AuKTe [F$\bar{4}$3m] / PET-MAD-S 1.6 (machine-learned potential) / softest optical mode frequency at q = 0 (negative if unstable): -27.81 cm⁻¹
Hg$_{3}$S$_{2}$Se [C2/c] / TM (remark: doubtful) / directionally averaged hole effective mass (harmonic mean): 0.831 m₀
CaYCuZn [F-43m] / HSEsol / DOS within ~0.2 eV of E$_{F}$: 0.517 states/eV per atom / mean carrier speed at the Fermi energy: 5.749 10⁵ m/s / modulus of rigidity (Hill average): 28.77 GPa / VRH Young's modulus: 73.15 GPa / elastic modulus C$_{11}$: 83.91 GPa / elastic modulus C$_{12}$: 38.03 GPa
Pt$_{5}$Mg [Cmmm], -0.75% [100] uniaxial strain / EAM (force field) / strain-induced change in total energy: 0.279 meV atom⁻¹ / uniaxial normal stress (compression negative): -0.776 GPa
Ag$_{2}$BeSiS$_{4}$ [I$\bar{4}$2m] / BEEF-vdW / calculated VBM–CBM gap: 1.6 eV
OsBeSi [I4mm] / DFT (PBEsol) / calculated VBM–CBM gap: 0.5 eV
AlPtV [F$\bar{4}$3m] / DFT (r2SCAN) (remark: doubtful: the gap is so narrow that the bands may be inverted) / conduction-band effective mass: 0.15 m₀
PtCs$_{2}$F$_{4}$Cl$_{2}$ [I4/mmm] / hybrid DFT (HSE06) / calculated minimum direct band gap: 3.582 eV
Sn$_{2}$Ge$_{9}$Pb [P3m1] / optB88-vdW / enthalpy of formation: 0.1 eV/atom
CSiGe$_{2}$ [Pmm2] / DFT (r2SCAN) / enthalpy of formation: 0.4 eV/atom
NiPdCaP$_{2}$ [I$\bar{4}$m2] / DFT (r2SCAN) / phonon-limited in-plane resistivity ρ$_{ab}$ at 300 K: 28.38 uOhm cm / ρ$_{ph}$(300 K) along c: 11.99 uOhm cm / electron-phonon coupling strength λ: 0.406 / electron MFP at 300 K: 7.207 nm
D019 Co$_{3}$W [P6$_{3}$/mmc], -1% [0001] uniaxial strain / LDA+SOC / DOS within ~0.2 eV of E$_{F}$: 0.926 states/eV per atom / maximum local spin moment: 0.213 Bohr magnetons / magnitude of the largest atomic orbital magnetic moment: 0.008 Bohr magnetons